First-principles data

β-Si<sub>3</sub>N<sub>4</sub>(0001) surface with 6.0 Si-H and 6.0 NH groups per nm², etch step (*N)2(*NH)SiH + HF(g) + NH3(g) → (*N)2SiHF···*NH2 + NH3(g) (HF adding across the Si-N back bond (to *NH), with NH3 as the proton's relay), in-plane cell area of 1.50 nm² by HSE06-D3(BJ)//r2SCAN+rVV10 with a ωB97M-V cluster correction (remark: not checked against measurements) -> co-adsorption energy of both molecules before reaction (negative if bound) -1.04 eV, reaction energy (from the separated reactants to the separated products) 0.05 eV, reaction energy (from the separated reactants to the adsorbed products, before desorption) -0.16 eV, desorption energy of the gaseous product 0.21 eV